Calculated properties

ωB97M-V/SMD//B3LYP-D4 predicts that water-induced Zr–O bond scission in aqueous Zr(OH)3-OZr(OH)3 (a molecular model of ZrO2) (hydrolyzed in pure water, 3 more waters included explicitly) (remark: this method missed its lab check; the metal has fewer neighbors than in many solids, so may react far more easily than its film; the metal may hold too few waters; ωB97M-V's barriers on metals are below measured ones; forms with a further bridge, which can be much lower, were left out) has a gas-phase electronic contribution to the activation free energy at 25 °C of 24.3 kJ/mol, a continuum solvation correction ΔΔG_solv to the free-energy barrier at 25 °C of 23.3 kJ/mol, a ΔZPVE term in ΔG‡ (25 °C) of 0.5 kJ/mol and an entropic component of the activation free energy (−TΔS, 25 °C) of 9.1 kJ/mol.

harmonic transition-state theory on optB88-vdW//rev-vdW-DF2 predicts that the surface reaction SiClCH3* → CH3* + SiCl* on tetragonal MoSi2(110) (Mo/Si termination) (remark: the same calculation in rev-vdW-DF2 missed its lab check on barriers) has a log₁₀ of the forward rate constant kf (s⁻¹) at 200 °C of 2.1, a log₁₀ of the forward rate constant kf (s⁻¹) at 300 °C of 3.9, a log₁₀ of the forward rate constant kf (s⁻¹) at 400 °C of 5.2 and a base-10 logarithm of the per-site reverse rate constant in s⁻¹ at 300 °C and unit coverages of 8.9.

DD-PBE0 predicts that a-InGaZnO4 with interstitial O (at a site where it rests at charge 0 as a peroxide ion, with O bonded to Ga at 1.87 Å, Zn at 2.24 Å, and O bonded to Zn at 2.02 Å, Zn at 2.17 Å, In at 2.31 Å) (remark: a learned potential made the glass; not checked against measurements, and a related check on crystals missed; a single hole may be bound too weakly; one site in one model; includes a lasting rearrangement of the glass) has an effective U of the defect of -0.69 eV.

HSE06-D3(BJ)//r2SCAN+rVV10 with a CCSD(T) cluster correction predicts that the etch step (*O)3Si(NH2) + HF(g) + H2O(g) → (*O)3SiF + H2O(g) + NH3(g) (HF replacing NH2, with H2O as the proton's relay) on SiO2(101) surface in the α-cristobalite phase with a silanol number of 4.9 OH/nm² (single silanols) (periodic slab with a lateral area of 1.63 nm²) (remark: not checked against measurements; a proton is already shared or passed in the adsorbed state; other bonds change too) has an energy change on co-adsorbing the two unreacted molecules (negative means bound) of -1.40 eV.

r2SCAN meta-GGA gives SiC (polytype 4H, P63mc) with 7.6×10²⁰ cm⁻³ of Tl impurities at 1.56% occupancy of the Si sublattice (charge-neutral periodic doping, hexagonal site bonded to 4 carbon atoms, cell fixed to the undoped r2SCAN lattice, dopant site symmetry 3m, no spin-orbit interaction) (remark: not checked against measurements; another form is close in energy, and other methods may prefer it; its carriers are neither clearly free nor bound) a host-core-aligned shift of the conduction band minimum (CBM) with doping of 0.064 eV, a conduction-band-edge spectral weight after doping of 97 %, a Tl share of the CB edge of 0.8 % and a conduction band edge spin splitting (minority minus majority) of 0.007 eV.

PBEsol on HSE06 geometries predicts that a Pt(In) center in zinc-blende indium monophosphide (#216) (charge +1, spin 1, about Cs symmetry, nucleus: In with 4 P at 2.55 to 2.59 Å, 4.18 Å from the atom with the most spin, mean of 2 alike) (remark: the ground state is unsure; the isotropic part lacks core polarization) has a Fermi contact hyperfine parameter a of ¹¹⁵In of 32.2 MHz and an anisotropic ¹¹⁵In hyperfine interaction constant b (A∥ = a + 2b) of 5.35 MHz.

ωB97M-V//ωB97X-D3(BJ) predicts that gaseous VEt3(OH) (name: triethyl(hydroxo)vanadium) has a V 3d contribution to the orbital occupied by the extra electron at the optimized anion geometry of 90 %, an O 2p contribution to the orbital occupied by the extra electron at the optimized anion geometry of 4 % and a root-mean-square radius of the excess electron's orbital at the optimized anion geometry of 1.1 Å.

r2SCAN ΔSCF on r2SCAN+rVV10 geometries predicts that a C atom (in C4H12N2Sb; bonded to 3 H and N; 1.1 Å above the adsorbate-free surface's top heavy atom; one of 3 alike) of the adsorbed product of the step O-H* + Sb(NMe2)3 → O-Sb(NMe2)2* + HNMe2 on hydroxylated monoclinic HfO2(-111), with 2.3 terminal OH and 2.3 bridging OH per nm² (coverage 0.76 per nm²) (remark: not checked against measurements; the product may have lower forms; less sure, as electrons probably drifted into a level that the hole pulls down) has a core-level C 1s binding-energy shift (relative to C bonded to 3 H and N in gaseous Sb(NMe2)3) of -0.09 eV and a final-state (screening) part of the C 1s shift (relative to C bonded to 3 H and N in gaseous Sb(NMe2)3) of -1.17 eV.